Computed values

HSE06 (partly with r2SCAN force constants) + T-matrix and Boltzmann transport run on alpha-aluminium oxide, H_O center, charge state -2, 1 unpaired electron, off-center H, resembling a vacancy-interstitial pair, phonon-carrier scattering neglected, defect concentration 1×10²⁰ cm⁻³, directionally averaged (remark: the same calculation in r2SCAN missed its lab check on dopants that give free carriers; the defect's scattering is probably a little low; leaves out scattering by the defect's spin or reorientation) finished: suppression of the phonon thermal conductivity at 300 K = 34 %, additional thermal resistivity at 300 K = 14 m K/kW
PBEsol (partly with r2SCAN force constants) + T-matrix and Boltzmann transport run on monoclinic hafnium dioxide (#14), Cr_Hf center, defect conc. 1E20/cm3, q = -1, 3 unpaired e⁻, directional avg., excl. free-carrier scattering (remark: the same calculation in r2SCAN missed its lab check on dopants that give free carriers; the defect's scattering is probably a little low; leaves out scattering by the defect's spin or reorientation; the host's anharmonic force constants fit less well than usual) finished: suppression of the phonon thermal conductivity at 300 K = 9.9 %, additional thermal resistivity at 300 K = 8.4 m K/kW
r2SCAN + T-matrix and Boltzmann transport run on β-Ga2O3 (C2/m), K on Ga's site, octahedral Ga site, charge -2, no free-carrier scattering, 1e20 defects/cm³, averaged over directions (remark: this method missed its lab check on dopants that give free carriers; the defect's scattering is probably a little low; probably a little high, from the phonon mesh) finished: suppression of the phonon thermal conductivity at 300 K = 23 %, additional thermal resistivity at 300 K = 16 m K/kW